Within r2SCAN with half a core hole, an O atom (of a hydroxyl; neighbours Zn at 1.96 Å (which has 4 O), Zn at 2.03 Å (5 O), Zn at 2.07 Å (5 O); H at 1.017 Å; 1.02 Å from the defect) at interstitial H (charge +1; as a hydroxyl; nearest metals Zn at 2.2 Å, Zn at 2.4 Å, Zn at 2.5 Å, In at 2.6 Å and In at 2.7 Å) in amorphous In-Zn-O with In:Zn = 1:1 (broadened by 1 eV, energy scale aligned to the experimental peak of ZnO) (remark: such values missed their lab check; a learned potential made the glass; includes a lasting rearrangement of the glass) is found to have an O K-edge absorption onset at a cross section of 0.25 Mb of 533.81 eV, an O K-edge XAS centroid (528–548 eV) of 540.30 eV, a position of the 1st of 3 absorption peaks at the O K edge of 536.1 eV, an O K-edge absorption peak energy (2nd of 3 peaks) of 538.7 eV and an O K-edge absorption peak energy (3rd of 3 peaks) of 541.9 eV. An O atom (of a hydroxyl; neighbours Ga at 1.87 Å (which has 5 O), In at 2.10 Å (6 O); H at 0.995 Å; 1.0 Å from the defect) at interstitial H (charge +1; as a hydroxyl; nearest metals Ga at 2.3 Å, In at 2.6 Å, Ga at 2.6 Å, Zn at 2.7 Å and Ga at 2.9 Å) in InGaZnO4 in the amorphous phase (broadened by 1 eV, energy scale aligned to the experimental peak of ZnO) was studied in r2SCAN with half a core hole (remark: such values missed their lab check; a learned potential made the glass), where its O K-edge absorption onset at a cross section of 0.25 Mb equals 533.89 eV, its O K-edge XAS centroid (528–548 eV) equals 540.28 eV and its O K-edge absorption peak energy (single peak) equals 540.5 eV. An O atom (neighbours In at 2.10 Å (which has 6 O), In at 2.19 Å (6 O), In at 2.19 Å (6 O)) in In2O3 in the amorphous phase (defect-free, melt-quenched sample 4, broadened by 1 eV, energy scale aligned to the experimental peak of ZnO) was studied in r2SCAN with a full core hole (remark: such values missed their lab check; a learned potential made the glass), where its O K-edge absorption onset at a cross section of 0.25 Mb equals 531.06 eV, its O K-edge XAS centroid (528–548 eV) equals 538.32 eV, its position of the 1st of 5 absorption peaks at the O K edge equals 532.9 eV, its O K-edge absorption peak energy (2nd of 5 peaks) equals 535.1 eV, its O K-edge absorption peak energy (3rd of 5 peaks) equals 538.8 eV and its O K-edge XANES peak energy (peak 4 of 5) equals 543.9 eV. Within r2SCAN with half a core hole, the mean spectrum of 32 random O atoms in amorphous In-Ga-Zn oxide (In:Ga:Zn = 3:1:2) (defect-free, 1 eV broadening, energy scale calibrated to ZnO's measured peak) (remark: such values missed their lab check; a learned potential made the glass) is found to have an O K-edge absorption onset at a cross section of 0.25 Mb of 531.55 eV, an O K-edge XAS centroid (528–548 eV) of 538.65 eV, a position of the 1st of 2 absorption peaks at the O K edge of 534.4 eV and an O K-edge absorption peak energy (2nd of 2 peaks) of 537.2 eV. An O atom (neighbours Ga at 1.91 Å (which has 5 O), Zn at 1.98 Å (4 O), Zn at 2.06 Å (5 O), In at 2.08 Å (6 O); 3.38 Å from the defect) at an O vacancy (charge 0; the missing O was bonded to 2 In and 1 Zn; nearest metals In at 1.7 Å, Zn at 1.8 Å, In at 1.9 Å, In at 3.3 Å and Zn at 3.3 Å) in amorphous In-Ga-Zn-O (In:Ga:Zn = 3:1:1) (broadened by 1 eV, energy scale aligned to the experimental peak of ZnO) was studied in r2SCAN with a full core hole (remark: such values missed their lab check; a learned potential made the glass; it may ionize in a larger cell; includes a lasting rearrangement of the glass), where its O K-edge absorption onset at a cross section of 0.25 Mb equals 532.50 eV, its O K-edge XAS centroid (528–548 eV) equals 538.71 eV, its position of the 1st of 2 absorption peaks at the O K edge equals 535.6 eV and its O K-edge absorption peak energy (2nd of 2 peaks) equals 537.3 eV. An O atom (of a hydroxyl; neighbours In at 2.08 Å (which has 5 O), In at 2.19 Å (6 O); H at 0.970 Å; 0.97 Å from the defect) at interstitial H (charge +1; as a hydroxyl; nearest metals In at 2.6 Å, In at 2.6 Å, Ga at 2.8 Å, In at 2.8 Å and In at 3.2 Å) in amorphous In-Ga-O with In:Ga = 3:1 (broadened by 1 eV, energy scale aligned to the experimental peak of ZnO) was studied in LAK with a full core hole on r2SCAN geometries (remark: such values missed their lab check; a learned potential made the glass; includes a lasting rearrangement of the glass), where its O K-edge absorption onset at a cross section of 0.25 Mb equals 533.23 eV, its O K-edge XAS centroid (528–548 eV) equals 538.99 eV, its position of the 1st of 3 absorption peaks at the O K edge equals 535.1 eV, its O K-edge absorption peak energy (2nd of 3 peaks) equals 538.4 eV and its O K-edge absorption peak energy (3rd of 3 peaks) equals 544.2 eV. An O atom (neighbours Zn at 1.94 Å (which has 4 O), Zn at 1.95 Å (4 O), Zn at 2.01 Å (4 O), Zn at 2.02 Å (3 O); 2.6 Å from the defect) at an O vacancy (charge 0; the missing O was bonded to 1 In and 3 Zn; nearest metals Zn at 1.5 Å, Zn at 1.7 Å, In at 1.9 Å, Zn at 2.5 Å and Zn at 3.6 Å) in amorphous In-Ga-Zn oxide (In:Ga:Zn = 1:1:4) (1 eV broadening, energy scale calibrated to ZnO's measured peak) was studied in r2SCAN with half a core hole (remark: such values missed their lab check; a learned potential made the glass), where its O K-edge absorption onset at a cross section of 0.25 Mb equals 532.17 eV, its O K-edge XAS centroid (528–548 eV) equals 538.76 eV and its O K-edge absorption peak energy (single peak) equals 536.5 eV. An O atom (neighbours In at 2.07 Å (which has 6 O), In at 2.11 Å (5 O), In at 2.12 Å (5 O)) in amorphous In-Ga-Zn-O (In:Ga:Zn = 2:1:1) (defect-free, melt-quenched sample 4, broadened by 1 eV, energy scale aligned to the experimental peak of ZnO) was studied in r2SCAN with a full core hole (remark: such values missed their lab check; a learned potential made the glass), where its O K-edge absorption onset at a cross section of 0.25 Mb equals 531.24 eV, its O K-edge XAS centroid (528–548 eV) equals 538.35 eV, its position of the 1st of 4 absorption peaks at the O K edge equals 533.2 eV, its O K-edge absorption peak energy (2nd of 4 peaks) equals 537.6 eV, its O K-edge absorption peak energy (3rd of 4 peaks) equals 539.6 eV and its O K-edge XANES peak energy (peak 4 of 4) equals 544.5 eV. An O atom (neighbours Ga at 1.85 Å (which has 5 O), Ga at 1.85 Å (5 O), Ga at 1.96 Å (5 O)) in Ga2O3 in the amorphous phase (defect-free, melt-quenched sample 2, broadened by 1 eV, energy scale aligned to the experimental peak of ZnO) was studied in LAK with a full core hole on r2SCAN geometries (remark: such values missed their lab check; a learned potential made the glass), where its O K-edge absorption onset at a cross section of 0.25 Mb equals 532.72 eV, its O K-edge XAS centroid (528–548 eV) equals 539.22 eV, its position of the 1st of 3 absorption peaks at the O K edge equals 534.5 eV, its O K-edge absorption peak energy (2nd of 3 peaks) equals 539.2 eV and its O K-edge absorption peak energy (3rd of 3 peaks) equals 547.1 eV. Within LAK with a full core hole on r2SCAN geometries, an O atom (neighbours Ga at 1.80 Å (which has 4 O), Zn at 1.96 Å (5 O), In at 2.14 Å (5 O)) in amorphous In-Ga-Zn-O (In:Ga:Zn = 1:3:6) (defect-free, melt-quenched sample 2, broadened by 1 eV, energy scale aligned to the experimental peak of ZnO) (remark: such values missed their lab check; a learned potential made the glass) is found to have an O K-edge absorption onset at a cross section of 0.25 Mb of 531.89 eV, an O K-edge XAS centroid (528–548 eV) of 538.32 eV, a position of the 1st of 3 absorption peaks at the O K edge of 533.4 eV, an O K-edge absorption peak energy (2nd of 3 peaks) of 535.4 eV and an O K-edge absorption peak energy (3rd of 3 peaks) of 538.4 eV. An O atom (neighbours Ga at 1.81 Å (which has 4 O), Ga at 1.89 Å (5 O), In at 2.16 Å (6 O)) in amorphous In-Ga-O with In:Ga = 1:1 (defect-free, melt-quenched sample 3, broadened by 1 eV, energy scale aligned to the experimental peak of ZnO) was studied in LAK with a full core hole on r2SCAN geometries (remark: such values missed their lab check; a learned potential made the glass), where its O K-edge absorption onset at a cross section of 0.25 Mb equals 532.58 eV, its O K-edge XAS centroid (528–548 eV) equals 538.64 eV, its position of the 1st of 2 absorption peaks at the O K edge equals 535.6 eV and its O K-edge absorption peak energy (2nd of 2 peaks) equals 539.5 eV. An O atom (neighbours Ga at 1.80 Å (which has 4 O), Ga at 1.87 Å (4 O), Ga at 1.91 Å (5 O)) in amorphous In-Ga-Zn-O (In:Ga:Zn = 1:2:1) (defect-free, melt-quenched sample 1, broadened by 1 eV, energy scale aligned to the experimental peak of ZnO) was studied in r2SCAN with a full core hole (remark: such values missed their lab check; a learned potential made the glass), where its O K-edge absorption onset at a cross section of 0.25 Mb equals 533.23 eV, its O K-edge XAS centroid (528–548 eV) equals 539.07 eV, its position of the 1st of 2 absorption peaks at the O K edge equals 535.4 eV and its O K-edge absorption peak energy (2nd of 2 peaks) equals 539.7 eV. Within r2SCAN with half a core hole, the mean spectrum of 32 random O atoms in amorphous In-Ga-Zn oxide (In:Ga:Zn = 1:1:2) (defect-free, 1 eV broadening, energy scale calibrated to ZnO's measured peak) (remark: such values missed their lab check; a learned potential made the glass) is found to have an O K-edge absorption onset at a cross section of 0.25 Mb of 531.93 eV, an O K-edge XAS centroid (528–548 eV) of 538.86 eV and an O K-edge absorption peak energy (single peak) of 537.4 eV. Within r2SCAN with half a core hole, an O atom (neighbours Ga at 1.90 Å (which has 5 O), Ga at 1.94 Å (4 O), Zn at 2.18 Å (4 O), In at 2.25 Å (5 O); 1.91 Å from the defect) at an O vacancy (charge +2; the missing O was bonded to 3 Ga; nearest metals Ga at 1.9 Å, Ga at 1.9 Å, Ga at 2.4 Å, Zn at 2.7 Å and Zn at 3.1 Å) in amorphous In-Ga-Zn oxide (In:Ga:Zn = 1:3:2) (1 eV broadening, energy scale calibrated to ZnO's measured peak) (remark: such values missed their lab check; a learned potential made the glass) is found to have an O K-edge absorption onset at a cross section of 0.25 Mb of 531.77 eV, an O K-edge XAS centroid (528–548 eV) of 538.89 eV, a position of the 1st of 2 absorption peaks at the O K edge of 535.2 eV and an O K-edge absorption peak energy (2nd of 2 peaks) of 537.6 eV. An O atom (neighbours Zn at 1.87 Å (which has 4 O), In at 2.03 Å (5 O), In at 2.14 Å (6 O); 2.9 Å from the defect) at an O vacancy (charge +2; the missing O was bonded to 2 In and 1 Ga; nearest metals In at 2.2 Å, Ga at 2.5 Å, Zn at 3.2 Å, Zn at 3.3 Å and In at 3.3 Å) in amorphous In-Ga-Zn oxide (In:Ga:Zn = 5:1:6) (1 eV broadening, energy scale calibrated to ZnO's measured peak) was studied in r2SCAN with half a core hole (remark: such values missed their lab check; a learned potential made the glass; includes a lasting rearrangement of the glass), where its O K-edge absorption onset at a cross section of 0.25 Mb equals 531.32 eV, its O K-edge XAS centroid (528–548 eV) equals 538.75 eV, its position of the 1st of 3 absorption peaks at the O K edge equals 533.8 eV, its O K-edge absorption peak energy (2nd of 3 peaks) equals 540.4 eV and its O K-edge absorption peak energy (3rd of 3 peaks) equals 546.4 eV. Within r2SCAN with a full core hole, an O atom (neighbours Ga at 1.88 Å (which has 4 O), In at 2.14 Å (6 O), In at 2.22 Å (5 O), In at 2.24 Å (6 O)) in amorphous In-Ga-Zn-O (In:Ga:Zn = 10:1:1) (defect-free, melt-quenched sample 1, broadened by 1 eV, energy scale aligned to the experimental peak of ZnO) (remark: such values missed their lab check; a learned potential made the glass) is found to have an O K-edge absorption onset at a cross section of 0.25 Mb of 532.31 eV, an O K-edge XAS centroid (528–548 eV) of 538.51 eV, a position of the 1st of 2 absorption peaks at the O K edge of 534.3 eV and an O K-edge absorption peak energy (2nd of 2 peaks) of 538.4 eV. Within r2SCAN with a full core hole, an O atom (neighbours In at 2.05 Å (which has 5 O), In at 2.07 Å (5 O), In at 2.14 Å (4 O); 2.44 Å from the defect) at an O vacancy (charge 0; the missing O was bonded to 4 In; nearest metals In at 1.6 Å, In at 2.0 Å, In at 2.2 Å, In at 2.6 Å and Ga at 3.7 Å) in amorphous In-Ga-Zn-O (In:Ga:Zn = 4:1:1) (broadened by 1 eV, energy scale aligned to the experimental peak of ZnO) (remark: such values missed their lab check; a learned potential made the glass; it may ionize in a larger cell) is found to have an O K-edge absorption onset at a cross section of 0.25 Mb of 530.93 eV, an O K-edge XAS centroid (528–548 eV) of 538.34 eV, a position of the 1st of 4 absorption peaks at the O K edge of 532.6 eV, an O K-edge absorption peak energy (2nd of 4 peaks) of 536.0 eV, an O K-edge absorption peak energy (3rd of 4 peaks) of 539.7 eV and an O K-edge XANES peak energy (peak 4 of 4) of 542.5 eV. An O atom (neighbours Zn at 1.89 Å (which has 4 O), Zn at 1.98 Å (5 O), In at 2.13 Å (6 O), In at 2.22 Å (4 O); 3.19 Å from the defect) at an O vacancy (charge 0; the missing O was bonded to 2 In and 2 Zn; nearest metals Zn at 1.5 Å, In at 1.9 Å, In at 2.4 Å, Zn at 2.6 Å and Zn at 3.0 Å) in amorphous In-Zn-O with In:Zn = 1:3 (broadened by 1 eV, energy scale aligned to the experimental peak of ZnO) was studied in LAK with a full core hole on r2SCAN geometries (remark: such values missed their lab check; a learned potential made the glass; it may ionize in a larger cell; includes a lasting rearrangement of the glass), where its O K-edge absorption onset at a cross section of 0.25 Mb equals 531.60 eV, its O K-edge XAS centroid (528–548 eV) equals 538.65 eV, its position of the 1st of 2 absorption peaks at the O K edge equals 537.8 eV and its O K-edge absorption peak energy (2nd of 2 peaks) equals 545.7 eV. An O atom (neighbours Ga at 1.88 Å (which has 4 O), Ga at 1.89 Å (4 O), Zn at 1.99 Å (4 O)) in amorphous In-Ga-Zn-O (In:Ga:Zn = 2:1:2) (defect-free, melt-quenched sample 1, broadened by 1 eV, energy scale aligned to the experimental peak of ZnO) was studied in r2SCAN with half a core hole (remark: such values missed their lab check; a learned potential made the glass), where its O K-edge absorption onset at a cross section of 0.25 Mb equals 532.84 eV, its O K-edge XAS centroid (528–548 eV) equals 538.86 eV, its position of the 1st of 3 absorption peaks at the O K edge equals 537.0 eV, its O K-edge absorption peak energy (2nd of 3 peaks) equals 538.6 eV and its O K-edge absorption peak energy (3rd of 3 peaks) equals 543.5 eV.